crystal & symmetry & case & functional & remark & surface energy per unit area [J m-2] & measured \\
\hline
ThCr2Si2-type SrCo2P2 & I4/mmm & (101) surface, 10.6 Å film & DFT-PBE & doubtful: it includes the strain energy of another functional's geometry & 1.08 & - \\
(111)-oriented cubic CeO2 surface & - & 6.2 Å thick & PW91 & doubtful: it includes the strain energy of another functional's geometry & 0.61 & CeO2 (Fm-3m): mean surface energy 0.86 J/m² (surface enthalpy, hydrated surface, averaged over facets, calorimetry on nanoparticles) \\
(010)-oriented orthorhombic TaW surface & Cmmm & 13.9 Å thick & RPBE & doubtful: it includes the strain energy of another functional's geometry & 2.56 & - \\
(100)-oriented orthorhombic RbKS3 surface & Cmc21 & 7.4 Å thick & DFT-r2SCAN & - & 0.29 & - \\
(11-20)-oriented trigonal GaAlNP surface & P3m1 & 7.0 Å thick & DFT-PBEsol & - & 0.45 & - \\
TiHf2NbC4 & C2/m & (010) surface, 4.8 Å film & DFT-r2SCAN & doubtful: it includes the strain energy of another functional's geometry & 3.81 & - \\
InGaS3 & R3c & (11-20) surface, 12.7 Å film & DFT-PBEsol & - & 0.26 & - \\
(10-10)-oriented hexagonal Re3Co surface & P63/mmc & 4.6 Å thick & DFT-PBEsol & doubtful: it includes the strain energy of another functional's geometry & 3.88 & - \\
(11-20)-oriented trigonal CoNiAs2 surface & P-3m1 & 7.2 Å thick & PET-OMat-S (machine-learned potential) & - & 1.00 & - \\
(001)-oriented cubic CsO4Cl surface & F-43m & 16.2 Å thick & DFT-r2SCAN & - & 0.07 & - \\
Pd2Ni3 & I4/mmm & (110) surface, 3.8 Å film & MEAM (force field) & - & 1.80 & - \\
(111)-oriented fluorite-type NiSi2 surface & - & 6.3 Å thick & PET-OMAD-S (machine-learned potential) & - & 1.21 & - \\